Calculations on Li2Si4O9 [C2/c] with HSE06 hybrid DFT yield a calculated E_g of 7.27 eV. Calculations on the (011) surface of NbPt [Pmma] with r2SCAN meta-GGA yield a vacuum work function of 4.54 eV. Calculations on Lu2O2S [P-3m1] with r²SCAN+rVV10 yield an E_f of -3.52 eV atom⁻¹. Calculations on BaCu2O(AsO4) [P2_12_12_1] with HSE06 hybrid DFT yield a calculated smallest direct gap of 3.12 eV. Calculations on Cs2YSb4O12F [R-3] with r²SCAN+rVV10 yield a bulk modulus K of 47 GPa. Calculations on ZnInGeAs3 [Cm] with derived from HSE06, and from the study of doping limits (r²SCAN+rVV10, against HSE06's band edges) yield an energy difference between the n-type and p-type doping limits of 0.81 eV. With HSE06 hybrid DFT, we obtain for In15Sn16SbO56 [R-3m] a calculated band gap in the presence of spin-orbit coupling of 1.66 eV. Calculations on TiTaCN [P4/mmm] with r2SCAN meta-GGA yield an E_f of -1.26 eV atom⁻¹. With r2SCAN meta-GGA, we obtain for the (100) surface plane of Na4Pd7Ga6 [Im-3m] a surface energy per unit area of 0.86 J m-2. Calculations on the (001) surface of Li2VO3(OH) [P21] with r²SCAN+rVV10 yield an ionization potential of 7.68 eV. With HSE06 hybrid DFT, we obtain for MnSn2O5 [Cc] a calculated smallest direct gap of 1.86 eV, a mass per unit volume of 6.31 g/cm³ and a signed distance to the hull of all other phases (positive above) of 38 meV/atom. Calculations on Na3Ga3W2O12 [Ia-3d] with r2SCAN meta-GGA yield a volume of 11.9 Å³ per atom.